Calculated properties

Crystal & Space group & Method & Net moment [μB per atom] \\
\hline
YBiB15C11N15H26Te3 & P1 & r2SCAN+rVV10 & 0.0 \\
La4ThPo5 & I4/m & r²SCAN & 0.0 \\
Cd3O8Sb2 & #12 & r²SCAN & 0.0 \\
AsCa2NaS4Y2 & #12 & r2SCAN+rVV10 & 0.0 \\